TaCo$_2$Al$_5$ [I4/mmm]
functional: r2SCAN
density of states within about 0.2 eV of the Fermi level: 0.158 states/eV per atom